Simulation summary

crystal & functional & minimum Rh-Rh distance [Å] \\
\hline
the Σ11 (113)[1-10] symmetric tilt grain boundary in fcc Rh & r²SCAN & 2.53 \\